Calculated properties

Rb2BaU2O7 (space group I4/mmm) by r²SCAN+U shifted to the HSE06 gap → refractive index at 589 nm (across c) 1.93, refractive index at 589 nm (along c) 1.99
triclinic Na2TlHgF8 (space group P-1) by r²SCAN shifted to the HSE06 gap → refractive index at 589 nm (at 47° from b) 1.57, refractive index at 589 nm (at 37° from c) 1.94, refractive index at 589 nm (at 44° from b) 2.05
CsSeO2F (space group P21/m) by r²SCAN+rVV10 shifted to the HSE06 gap → refractive index at 589 nm (at 54° from a) 1.58, refractive index at 589 nm (at 33° from c) 1.67, refractive index at 589 nm (along b) 1.75
orthorhombic FrOCN (space group Ima2) by r²SCAN shifted to the HSE06 gap → refractive index at 589 nm (along a) 1.55, refractive index at 589 nm (along b) 1.69, refractive index at 589 nm (along c) 1.70
monoclinic NaInGe2O6 (space group C2/c) by r²SCAN shifted to the HSE06 gap → refractive index at 589 nm (along b) 1.78, refractive index at 589 nm (at 9° from c) 1.78, refractive index at 589 nm (nearly perpendicular to the bc plane) 1.79
triclinic C14H17N5O (space group P-1) by r²SCAN+rVV10 shifted to the HSE06 gap → refractive index at 589 nm (at 34° from b) 1.55, refractive index at 589 nm (at 46° from c) 1.89, refractive index at 589 nm (at 44° from c) 2.15
orthorhombic NaMnPaSe4 (space group Imma) by r²SCAN+rVV10 shifted to the HSE06 gap → refractive index at 589 nm (along a) 3.18, refractive index at 589 nm (along b) 3.39, refractive index at 589 nm (along c) 3.17
BaSr2ZnO4 (space group Cmcm) by r²SCAN shifted to the HSE06 gap → refractive index at 589 nm (along a) 1.94, refractive index at 589 nm (along b) 1.93, refractive index at 589 nm (along c) 1.90
monoclinic MgFe4(PO4)4 (space group Pm) by r²SCAN+U shifted to the HSE06 gap → refractive index at 589 nm (at 37° from a) 1.84, refractive index at 589 nm (along b) 1.87, refractive index at 589 nm (at 35° from c) 1.88
MnNbF6 (space group P-1) by r²SCAN+U shifted to the HSE06 gap → refractive index at 589 nm (at 28° from b) 1.54, refractive index at 589 nm (at 57° from a) 1.56, refractive index at 589 nm (at 42° from c) 1.56
triclinic GaTiF6 (space group P-1) by r²SCAN+U shifted to the HSE06 gap → refractive index at 589 nm (at 49° from b) 1.50, refractive index at 589 nm (at 44° from b) 1.50, refractive index at 589 nm (at 24° from c) 1.51
monoclinic Ga2VBr8 (space group C2/m) by r²SCAN+U+rVV10 shifted to the HSE06 gap → refractive index at 589 nm (along b) 1.88, refractive index at 589 nm (at 39° from a) 1.96, refractive index at 589 nm (at 36° from c) 1.99